Computed values

formula & space group & case & theory & calculated bandgap energy [eV] \\
\hline
(010)-oriented Cd$_{2}$ZnS$_{3}$ surface & #31 & film thickness 12.1 Å & GAM & 1.98 \\
Ta8Pb & I4/mmm & - & HSE06 & 0.00 \\